La3SbBiAs in C2/c, monoclinic was studied in r2SCAN+SOC, where its DOS near EF (about ±0.4 eV) equals 0.163 states/eV per atom.